Calculated properties

Task: estimate the derived from the RPA on formation and cohesion (on r²SCAN's orbitals) result for rhombohedral Rb2LiSc3S6 (R-3m, #166).
Answer: RPA heat of formation per unit mass 4.562 kJ/g